First-principles data

Calculations on Ca₃Na₃AsSb₂ (#189) with r²SCAN+D4+SOC yield a hole effective mass m_h* harmonically averaged over directions of 0.319 m₀.

Calculations on MnCu₂SiSe₂Te₂ (#42) with PBEsol+U yield a m_e* of 0.11 m₀.

With DFT (r2SCAN), we obtain for HfLi₂Cs₂Se₄ (#21) a static ε_r of 8.

Calculations on Al₄GaN₂P₃ (#119) (-3.6% biaxial strain in the (001) plane) with DFT (r2SCAN) yield a strain perpendicular to the (001) plane of 4.160 %.